Calculations on Fe4PtMn3 (space group C2/m) (on the lattice of Fe4PtPd3) with r2SCAN meta-GGA yield a magnetic moment per atom of 2.9 Bohr magnetons per atom. Calculations on USiS (space group P4/nmm) with DFT-LDA yield a magnetic moment per atom of 0.5 Bohr magnetons per atom. With optB88-vdW, we obtain for monoclinic Co₃NiAl₂ (space group Cm) a magnetic moment per atom of 0.4 Bohr magnetons per atom. With HSE12, we obtain for cubic Sr₂NiTaO₆ (space group Fm3̄m) a magnetic moment per atom of 0.1 Bohr magnetons per atom. Calculations on tetragonal Co₃Al₄ (space group I4/mmm) with r2SCAN+rVV10 yield a magnetic moment per atom of 0.5 Bohr magnetons per atom. Calculations on wolframite-type nickel molybdate (space group P2/c) (ε_biax = -2% in the (001) plane) with r2SCAN meta-GGA yield a magnetic moment per atom of 0.3 Bohr magnetons per atom. Calculations on tetragonal MnNi₅Al₄ (space group P4/mmm) with mBEEF yield a magnetic moment per atom of 0.5 Bohr magnetons per atom. With HSE06 hybrid DFT, we obtain for tetragonal CdCrRh₄Ga₂ (space group P4/mmm) a magnetic moment per atom of 0.0 Bohr magnetons per atom. Calculations on FeCuGa2 (space group P4/mmm) with PBEsol+SOC yield a magnetic moment per atom of 0.4 Bohr magnetons per atom. With DFT-LDA, we obtain for rhombohedral MnIr₃O₈ (space group R3̄m) a magnetic moment per atom of 0.2 Bohr magnetons per atom. With MS2, we obtain for tetragonal BaMnAs (space group P4/nmm) a magnetic moment per atom of 0.6 Bohr magnetons per atom. With rVV10, we obtain for triclinic C₇H₇Cl₂CuN₇ (space group P1̄) (at 1.5 GPa) (remark: doubtful: the cell isn't fully relaxed) a magnetic moment per atom of 0.0 Bohr magnetons per atom. With TM, we obtain for tetragonal RaCr₂Bi₂ (space group I4/mmm) (at 2 GPa) a magnetic moment per atom of 0.0 Bohr magnetons per atom. With LDA+U, we obtain for C14H24CoN2O15As4 (space group C2/c) a magnetic moment per atom of 0.1 Bohr magnetons per atom. Calculations on hexagonal ZrCo₅ (space group P6/mmm) with WC yield a magnetic moment per atom of 1.0 Bohr magnetons per atom. With r2SCAN meta-GGA, we obtain for triclinic CuFeBr₂I₂ (space group P1) (ε_biax = -1% in the (001) plane) a magnetic moment per atom of 0.0 Bohr magnetons per atom.